DFT results

r²SCAN+rVV10 with HSE06 band edges gives Pnma ThS2(001) on R-3m Sb2Te3(0001) a VBM of ThS$_2$ relative to Sb$_2$Te$_3$ of -0.351 eV and a CBM of ThS$_2$ relative to Sb$_2$Te$_3$ of 1.09 eV.

r²SCAN+rVV10 with HSE06 band edges gives the MnO (100)/InP (110) heterojunction a VBM of MnO relative to InP of 0.131 eV and a CBM of MnO relative to InP of 1.76 eV.

r²SCAN+rVV10 with HSE06 band edges predicts that the perovskite CaSnO$_3$ (001)/Sb$_2$S$_3$ (100) heterojunction has a VBM of CaSnO$_3$ relative to Sb$_2$S$_3$ of -2.38 eV and a CBM of CaSnO$_3$ relative to Sb$_2$S$_3$ of 0.0442 eV.

r²SCAN+rVV10 with HSE06 band edges predicts that the GeAsSe (001)/Ag$_2$BaSnS$_4$ (001) heterojunction has a VBM of GeAsSe relative to Ag$_2$BaSnS$_4$ of -1.05 eV and a CBM of GeAsSe relative to Ag$_2$BaSnS$_4$ of -0.0934 eV.

r²SCAN+rVV10 with HSE06 band edges gives the CdTe (111)A/hexagonal MoTe$_2$ (0001) heterojunction, coincidence cell 2 a VBM of CdTe relative to MoTe$_2$ of 0.297 eV and a CBM of CdTe relative to MoTe$_2$ of 0.380 eV. As measured, the interface of MoTe2 with CdTe has a valence band offset of 0.03 eV (MoTe2's edge is the higher, CdTe(111) film on MoTe2(0001), photoemission).

r²SCAN+rVV10 with HSE06 band edges gives P-3m1 SnS2(0001) on R-3m RbTmS2(10-14) (remark: 4f levels left out) a VBM of SnS$_2$ relative to RbTmS$_2$ of -1.68 eV and a CBM of SnS$_2$ relative to RbTmS$_2$ of -2.58 eV.

r²SCAN+rVV10 with HSE06 band edges gives the TeO$_2$ (101)/RbLaSe$_2$ (10$\bar{1}$4) heterojunction a VBM of TeO$_2$ relative to RbLaSe$_2$ of -1.66 eV and a CBM of TeO$_2$ relative to RbLaSe$_2$ of -0.401 eV.

r²SCAN+rVV10 with HSE06 band edges predicts that the MgCl$_2$ (0001)/SiC$_2$N$_4$ (111) heterojunction has a VBM of MgCl$_2$ relative to SiC$_2$N$_4$ of -1.42 eV and a CBM of MgCl$_2$ relative to SiC$_2$N$_4$ of 0.0145 eV.